Simulation summary

rev-vdW-DF2 predicts that the reaction Ru(cymene)(chd)* → Ru(cyclo[CH2CHCHCHCHCH])(cymene)* + H* on Ru(0001) (chd: 1,3-cyclohexadiene, cymene: p-cymene) has a d(C–H) at the transition state for the bond being cleaved of 1.51 Å, a ν_imag of the transition state (magnitude, slab frozen) of 843 cm⁻¹, a net charge on the adsorbate at the saddle point (Bader partitioning) of 0.03 e and a ZPE correction to E_a,fwd of -0.10 eV.

rev-vdW-DF2 predicts that the reaction Rh(CH2CHCHCH2)(Cp)* + O* → Rh(CH2CHCCH2)(Cp)* + OH* on Rh(111) has a d(C–H) at the transition state for the bond being cleaved of 1.36 Å, a TS H···O distance (bond formation) of 1.31 Å, a ν_imag of the transition state (magnitude, slab frozen) of 1461 cm⁻¹, a net charge on the adsorbate at the saddle point (Bader partitioning) of -0.66 e and a ZPE correction to E_a,fwd of -0.19 eV.

rev-vdW-DF2 predicts that the elementary step CH3C(O)CHCCH2* + * → CH3C(O)CHCCH* + H* on Mo(321) has a d(C–H) at the transition state for the bond being cleaved of 1.42 Å, a ν_imag of the transition state (magnitude, slab frozen) of 788 cm⁻¹, a net charge on the adsorbate at the saddle point (Bader partitioning) of -1.69 e and a ZPE correction to E_a,fwd of -0.10 eV.